Computed values

Crystal	System	Method	Remark	Ec (intrinsic, max. path slope, forward) [MV/cm]	Intrinsic switching field from the maximum slope of the energy path, backward [MV/cm]
ZrO2:N,F in the polar Pca21 orthorhombic phase, 1.56% N and 1.56% F anion-site substitution	zero stress, Zr32O62NF supercell, homogeneous switching via Pbcm with O atoms crossing the cation planes	LDA	the same calculation in r2SCAN+rVV10 missed its lab check; real films switch at far lower fields	15.6	15.5
polar orthorhombic Hf0.5Zr0.5O2 (space group Pca2_1) with 3.12% of the cations replaced by Sr and 6.25% by Ta	no applied stress, Zr15Hf14Ta2SrO64 quasirandom supercell (one configuration), homogeneous reversal via polar-spacer layer interchange	LDA	the same calculation in r2SCAN+rVV10 missed its lab check; real films switch at far lower fields	12.8	13.5
polar orthorhombic (Pca21) HfO2 with In on 6.25% of the cation sites and compensating vacancies on 1.56% of the O sites	(111) film at +2% biaxial strain, one quasi-random Hf30In2O63 cell, uniform polarization reversal with oxygen crossing the cation planes, through Pbcm	r2SCAN	the same calculation in r2SCAN+rVV10 missed its lab check; real films switch at far lower fields	19.2	20.2
polar orthorhombic HfO2 (space group Pca2_1) with 3.12% of the cations replaced by Mg and 3.12% by Mo	no applied stress, Hf30MgMoO64 quasirandom supercell (one configuration), homogeneous reversal via polar-spacer layer interchange	PBEsol	the same calculation in r2SCAN+rVV10 missed its lab check; another path to the same state is lower; real films switch at far lower fields	12.9	12.6
polar orthorhombic (Pca21) ZrO2 with La on 6.25% of the cation sites and Nb on 6.25% of the cation sites	(001) film at -2% biaxial strain, one quasi-random Zr28La2Nb2O64 cell, uniform polarization reversal with the polar and spacer layers swapping roles	r²SCAN+rVV10	this method missed its lab check; real films switch at far lower fields	7.7	8.9
strontium-doped Hf0.5Zr0.5O2 in the polar Pca2_1 phase, Sr on 3.12% of cation sites with compensating V_O on 1.56% of O sites	(111) film, +2% biaxial strain, Zr16Hf15SrO63 SQS cell, homogeneous polarization switching via the tetragonal phase	PBEsol	the same calculation in r2SCAN+rVV10 missed its lab check; the tetragonal structure is no minimum here, so the path may pass by others; real films switch at far lower fields	8.8	4.4
wurtzite Al0.67Sc0.33N with Si on 2.08% of the cation sites and C on 2.08% of the anion sites	stress-free, one quasi-random Al31Sc16SiCN47 cell, uniform polarization reversal through the layered hexagonal structure	PBEsol	the same calculation in r2SCAN+rVV10 missed its lab check; real films switch at far lower fields	9.5	9.9